First-principles data

Crystal	Space group	Case	Method	Remark	Result
monoclinic CaCs2SSe3Zn2	Cm	-	DFT (PBEsol)	-	transverse acoustic velocity vT in polycrystalline form 1.942 km/s; Debye temperature (elastic) 211.5 K
tetragonal MoTa4V	I4/mmm	-	hybrid DFT (HSE06)	-	calculated electronic band gap 0.00 eV
tetragonal Cu3ScY2	P4/mmm	(110)-oriented surface, film 9.5 angstroms in thickness	HISS	doubtful: it includes the strain energy of another functional's geometry	E_surf 1.18 J/m2
trigonal HgSe3TeZn3	P3m1	Br_Te defect, 1/4 substitution	DFT (r2SCAN)	-	ΔE_sub -0.36 eV
NiTa2O6	P42/mnm	Ca substituting for Ta, 1 in 8	hybrid DFT (HSE06)	doubtful	calculated maximum gap around the Fermi energy 0.925 eV; calculated ε(lowest unoccupied) − ε(highest occupied) 0.411 eV
Zr2TiVN4	R3m	-	optPBE-vdW	-	calculated electronic band gap 0.00 eV
hexagonal C2Sc4SeSn	P-6m2	neutral V_Sc defect (site 2 of 2), relative to the pure elements, supercell of 32 atoms	DFT (r2SCAN)	-	formation energy E_f 5.91 eV
monoclinic F6MgMo	C2/m	freestanding sheet, layer count 1	r2SCAN+D3(BJ)	-	magnetic moment 0.25 μB per atom
tetragonal Ag2BaGe2	I4/mmm	(100)-oriented surface, film 9.1 angstroms in thickness	DFT (PBEsol)	-	work function φ 3.74 eV
tetragonal FeNbNi2	I4/mmm	(100)-oriented surface, film 9.0 angstroms in thickness	PBEsol+DMFT	-	calculated electronic band gap 0.00 eV
cubic BFN (Ba2FeNbO6)	Fm-3m	neutral V_Fe defect, 40 atoms per supercell	HISS	not the ground state; doubtful: the moment doesn't fit the electron count, so bands are partly filled on this k-mesh	calculated maximum gap around the Fermi energy 2.350 eV; calculated ε(lowest unoccupied) − ε(highest occupied) 0.000 eV; M_tot per cell 17 μ_B; maximum local spin moment 4.207 μ_B
Y4BiTe2S	Imma	-	SevenNet-0 (machine-learned potential)	-	E_form -1.34 eV atom⁻¹